Calculated properties

Within DFT-r2SCAN, tau7-Fe2Al3Si3 (evaluated at temperature T = 300 K) (remark: metallic, and in good metals electrons carry most of the heat; the lattice part leaves out scattering by electrons, so may be too high) is found to have an a-axis phonon thermal conductivity κph of 2.5 W/mK, a lattice thermal conductivity along [010] of 2.5 W/mK and a phonon thermal conductivity parallel to c of 2.6 W/mK.

scheelite-type barium molybdate was studied in DFT-r2SCAN, where its rms displacement of O along one axis at 0 K equals 6.6 pm, its rms displacement of O along one axis at room temperature equals 12.2 pm, its rms displacement of Mo along one axis at 0 K equals 3.8 pm, its rms displacement of Mo along one axis at room temperature equals 9.0 pm, its rms displacement of Ba along one axis at 0 K equals 3.8 pm and its rms displacement of Ba along one axis at room temperature equals 9.6 pm.

Within DFT-r2SCAN, Ca5 O15 Ta4 [No. 165] is found to have an electronic dielectric constant of 4.27, an ε0 − ε∞ of 29.6, an index of refraction of 2.07, a refractive index anisotropy (Δn) of 0.115, a below-bandgap Fresnel reflectance of 0.121 and an electronic polarisability of 37.1 Å³ per formula unit.

Within r²SCAN + spin-orbit coupling, holes in Na2BO2(OH) [Pnma] is found to have a Seebeck coefficient S at room temperature and doping concentration 1e+18 cm⁻³ of 728 uV/K, a Seebeck coefficient S at room temperature and doping concentration 1e+19 cm⁻³ of 530 uV/K, a Seebeck coefficient S at room temperature and doping concentration 1e+20 cm⁻³ of 333 uV/K and a Seebeck coefficient S at room temperature and doping concentration 1e+21 cm⁻³ of 150 uV/K.

Within r²SCAN+U, Mn4 Ni1 O8 [No. 12] is found to have an rms displacement u_rms of O along [100] at T = 298 K of 0.080 angstrom, an rms displacement of O along the b axis at 298 K of 0.066 angstrom and a square root of the c-axis mean-square displacement (MSD) of O at 298 K of 0.075 angstrom.

K1 O2 Sc1 [No. 166] (evaluated at temperature T = 300 K) was studied in DFT-r2SCAN, where its frequency ω at which the normalized cumulative κL reaches 50% equals 116 cm⁻¹ and its frequency ω at which the normalized cumulative κL reaches 90% equals 286 cm⁻¹.

Within DFT-r2SCAN, As1 Be1 Li1 [No. 129] is found to have an enthalpy of formation of -0.58 eV per atom.

Within r²SCAN + spin-orbit coupling, O4 Pd3 Sr1 [No. 223] (remark: The undoped crystal's own electrons and holes change the coefficient by 10 μV/K or more up to 10²⁰ per cm³ at 300 K, up to 10²¹ at 600 K and up to 10²¹ at 900 K, and the second set's often at heavier doping and lower temperature too. Those values, of which some even have their sign reversed, hang on the overlap, and on giving electrons and holes the same relaxation time. r2SCAN can close a real gap) is found to have a ni(300 K) of 1.9e+20 cm⁻³, a ni(600 K) of 3.9e+20 cm⁻³ and a ni(900 K) of 6.2e+20 cm⁻³.